First-principles data

compound  system  theory  remark  result
clean AlN(101̄0)  F atom (bonded to Al of the surface) of reacted BF3 (split into BF2 (on Al and N) and F (on Al)), adsorbate coverage of 1.08 per nm²  HSE06 ΔSCF on r2SCAN+rVV10 geometries  not checked against measurements; other products may be lower  F 1s binding energy shift relative to F bonded to B in gas-phase BF₃ -5.72 eV
clean m-HfO₂(1̄11)  F atom (bonded to 2 Hf of the surface; F-surface Hf 2.11 to 2.14 Å) of the adsorbed product of the step WF5* → WF4* + F* (earlier: WF6 dissociates at its bond to F), adsorbate coverage of 0.76 per nm²  HSE06 ΔSCF on r2SCAN+rVV10 geometries  not checked against measurements; the product may have lower forms  F 1s binding energy shift relative to F bonded to W in gas-phase WF₆ -3.07 eV